Simulation summary

With ωB97M-V//ωB97X-D3(BJ), we obtain for the gas-phase dissociative ionization e⁻ + PdCl2(tmeda) → PdCl(tmeda) + Cl⁺ + 2 e⁻ (tmeda: tetramethylethylenediamine) (remark: not checked against measurements) a thermochemical threshold at 0 K of 16.26 eV.